Computed values

SevenNet-l3i5 (machine-learned potential) run on BeS in P42/mnm, No. 136, uniaxial [001] strain of +1%, laterally clamped finished: E_strain = 0.846 meV/atom, uniaxial stress (tension positive) = 1.779 GPa